Relaxed structures from a DFT study of a 4-layer stack of GaS in AbbA BaaB AbbA BaaB stacking; sites lettered from the bottom, anions in capitals

They can include metastable forms, forms that only their symmetry keeps from distorting, and reference structures, such as a clean host or a free molecule. Many lattices were held, and may come from another functional.

A free-standing sheet (8 Ga and 8 S atoms), relaxed in r2SCAN+rVV10:
16
Lattice="3.0972 -1.7882 0 3.0972 1.7882 0 0 0 42" pbc="T T F"
S 0 0 7.021
Ga 2.065 0 8.098
Ga 2.065 0 10.535
S 0 0 11.611
S 2.065 0 14.814
Ga 0 0 15.889
Ga 0 0 18.326
S 2.065 0 19.401
S 0 0 22.599
Ga 2.065 0 23.674
Ga 2.065 0 26.111
S 0 0 27.186
S 2.065 0 30.389
Ga 0 0 31.465
Ga 0 0 33.902
S 2.065 0 34.979

A free-standing sheet (8 Ga and 8 S atoms), relaxed in rev-vdW-DF2:
16
Lattice="3.1181 -1.8002 0 3.1181 1.8002 0 0 0 43" pbc="T T F"
S 0 0 7.494
Ga 2.079 0 8.587
Ga 2.079 0 11.04
S 0 0 12.134
S 2.079 0 15.286
Ga 0 0 16.38
Ga 0 0 18.833
S 2.079 0 19.926
S 0 0 23.074
Ga 2.079 0 24.167
Ga 2.079 0 26.62
S 0 0 27.714
S 2.079 0 30.866
Ga 0 0 31.96
Ga 0 0 34.413
S 2.079 0 35.506

A free-standing sheet (8 Ga and 8 S atoms), relaxed in optB86b-vdW:
16
Lattice="3.1107 -1.796 0 3.1107 1.796 0 0 0 43" pbc="T T F"
S 0 0 7.494
Ga 2.074 0 8.59
Ga 2.074 0 11.04
S 0 0 12.136
S 2.074 0 15.286
Ga 0 0 16.382
Ga 0 0 18.832
S 2.074 0 19.928
S 0 0 23.072
Ga 2.074 0 24.168
Ga 2.074 0 26.618
S 0 0 27.714
S 2.074 0 30.864
Ga 0 0 31.96
Ga 0 0 34.41
S 2.074 0 35.506

A free-standing sheet (8 Ga and 8 S atoms), relaxed in LDA:
16
Lattice="3.059 -1.7661 0 3.059 1.7661 0 0 0 42" pbc="T T F"
S 0 0 7.268
Ga 2.039 0 8.35
Ga 2.039 0 10.76
S 0 0 11.844
S 2.039 0 14.897
Ga 0 0 15.98
Ga 0 0 18.391
S 2.039 0 19.475
S 0 0 22.525
Ga 2.039 0 23.609
Ga 2.039 0 26.02
S 0 0 27.103
S 2.039 0 30.156
Ga 0 0 31.24
Ga 0 0 33.65
S 2.039 0 34.732
